Calculated properties

With rev-vdW-DF2, we obtain for C adatom on Rh(111) precovered with 4.0 CHC per nm² (1.01 nm² surface supercell) (remark: the surface itself rearranges; the layer rearranges into a lower form than its reference) a q_ads (Bader) of -0.37 e, a work-function difference between the surface with and without the adsorbate of -0.04 eV and a highest harmonic wavenumber of the adsorbate of 577 cm-1.
Calculations on SiH2I2/α-quartz SiO2(0001) (bare, Si–O–Si-terminated) (intact molecule, surface coverage 0.70 nm^-2) with r²SCAN+rVV10 yield an adsorbate net charge from Bader analysis of 0.02 e and a vacuum energy level shift on adsorption of 0.22 eV.
Calculations on the iridium complex Ir(cyclo-CCHCHCHCH)(CO)2 adsorbed on the (111) face of Ir with rev-vdW-DF2 yield a q_ads (Bader) of -0.23 e, a ΔΦ (after minus before adsorption) at one adsorbate per 1.61 nm² of -0.36 eV and a highest harmonic wavenumber of the adsorbate of 3094 cm-1.
With r²SCAN+rVV10, we obtain for Ta(NMe2)5 adsorbed on Mo(110), with half a layer of O in threefold hollows (2×1) (intact molecule, surface coverage 0.89 nm^-2) (remark: at best metastable, as a reacted form is lower in r2SCAN+rVV10) an adsorbate net charge from Bader analysis of 0.15 e and a ΔΦ_ads of -1.36 eV.
Calculations on OH adsorbed on Si(100)-(2×1), with one H on each dimer atom (coverage 0.85 per nm², intact) with r²SCAN+rVV10 (remark: a bond of the surface opens; some Bader basins are ill defined) yield an adsorbate net charge from Bader analysis of -0.84 e.
With rev-vdW-DF2, we obtain for CH3CH adsorbed on the nitrogen-terminated (10-11) face of epsilon-phase TaN a q_ads (Bader) of -0.80 e, a ΔΦ (after minus before adsorption) at one adsorbate per 1.12 nm² of -0.34 eV and a highest harmonic wavenumber of the adsorbate of 3012 cm-1.
With rev-vdW-DF2, we obtain for Ru(CH2CHCHCH2)(PhEt) adsorbed on Ru(0001) precovered with 7.5 NH per nm² (1.59 nm² cell, PhEt: ethylbenzene) a q_ads (Bader) of -0.48 e, a work-function difference between the surface with and without the adsorbate of 0.01 eV and a highest harmonic wavenumber of the adsorbate of 3099 cm-1.
Calculations on HfCp(NMe2)3 adsorbed on Ge(100)-(2×1), with one Cl on each dimer atom (intact molecule, surface coverage 0.78 nm^-2) with r²SCAN+rVV10 (remark: the gap nearly closes, so it's sensitive to the cell and method; at best metastable, as a reacted form is lower in r2SCAN+rVV10) yield an adsorbate net charge from Bader analysis of 0.14 e and a vacuum energy level shift on adsorption of -0.55 eV.
With r²SCAN+rVV10, we obtain for adsorbed Si2Cl6 on hydroxylated hexagonal-phase La2O3(0001) with a hydroxyl density of 10.0 OH nm⁻² (intact molecule, surface coverage 0.83 nm^-2) (remark: one of several forms of this termination; the surface is metastable, as it has a lower form; at best metastable, as a reacted form is lower in r2SCAN+rVV10; a bond of the surface opens) an adsorbate net charge from Bader analysis of -0.06 e and a vacuum energy level shift on adsorption of 1.56 eV.
With rev-vdW-DF2, we obtain for CHC on Ni/Si-terminated NiSi(111) with 10.4 preadsorbed Si atoms per nm² (1.16 nm² surface supercell) a q_ads (Bader) of -2.08 e, a work-function difference between the surface with and without the adsorbate of -0.13 eV and a highest harmonic wavenumber of the adsorbate of 2972 cm-1.
Calculations on HF on the OH/H-terminated Si0.5Ge0.5(100) surface (OH on each dimer's Si, H on its Ge, on alternate sides of the row) (intact molecule, surface coverage 0.82 nm^-2) with r²SCAN+rVV10 (remark: one random arrangement of the alloy) yield an adsorbate net charge from Bader analysis of -0.06 e and a vacuum energy level shift on adsorption of 0.08 eV.
With rev-vdW-DF2, we obtain for Pt(CO) adsorbed on Si-terminated PtSi(011) (axes b < a < c) a q_ads (Bader) of -0.57 e, a ΔΦ (after minus before adsorption) at one adsorbate per 1.58 nm² of 0.12 eV and a highest harmonic wavenumber of the adsorbate of 2024 cm-1.